- a-HfO₂ slab with 6.7 surface OH per nm², reaction O-[C3H9Si]* + ZrCl4 → O-ZrCl3* + [C3H9Si]Cl at a full inhibitor layer of (dimethylamino)trimethylsilane (bound by SiMe3(NMe2) + H* → SiC3H9* + C2H7N; 2.5 per nm²), less one molecule per cell,, surface cell area 1.19 nm², p = 10 Pa: transition-state theory on rev-vdW-DF2//r2SCAN+rVV10 (remark: not checked against measurements; one patch of a glass that a learned potential made; with estimated vibrations) log10 of the first-order rate constant for reaction of the adsorbed species, in s⁻¹, at 250 °C -6.9